Calculated properties

At the TASK level, a neutral H-site vacancy (site 3 of 3) in BaH₄O₃ in Pmc2₁ (32-atom cell) shows a net spin magnetic moment per cell of 1 Bohr magnetons and a highest spin moment of any atom of 0.598 Bohr magnetons.

At the DFT (PBEsol) level, Sn substituting for Se in wurtzite MgSe (1 in 24) shows a net spin magnetic moment per cell of 2 Bohr magnetons and a highest spin moment of any atom of 0.552 Bohr magnetons.

According to DFT (PBEsol), P substituting for O (site 7 of 8) in AgNb3O8 in Cm (1 in 24) has a net spin magnetic moment per cell of 1 Bohr magnetons and a highest spin moment of any atom of 0.232 Bohr magnetons.

At the r2SCAN+D3(BJ) level, Ga substituting for Ge in SnHfGe₂O₇ in C2 (16.7% Ga) shows a net spin magnetic moment per cell of 1 Bohr magnetons and a highest spin moment of any atom of 0.211 Bohr magnetons.

According to PBEsol0, a neutral Se-site vacancy (6-fold site) in Ca₂Al₂Se₅ in P3̄m1 (36-atom cell) (remark: doubtful) has a net spin magnetic moment per cell of 0.500 Bohr magnetons and a highest spin moment of any atom of 0.010 Bohr magnetons.

According to OFR2, Au substituting for Mg (site 2 of 2) in clinopyroxene MgGeO3 in C2/c (12.5% Au) has a net spin magnetic moment per cell of 1 Bohr magnetons and a highest spin moment of any atom of 0.521 Bohr magnetons.

According to DFT (PBEsol), a neutral Hf vacancy in HfRh3B in Pm-3m (35-atom cell) (remark: doubtful: the moment doesn't fit the electron count, so bands are partly filled on this k-mesh) has a net spin magnetic moment per cell of 0.849 Bohr magnetons and a highest spin moment of any atom of 0.042 Bohr magnetons.

According to DFT (PBEsol), a neutral Te-on-Pd antisite (site 3 of 5) in CrPd14Te in P4/mmm (32-atom cell) (remark: doubtful) has a net spin magnetic moment per cell of 5.654 Bohr magnetons.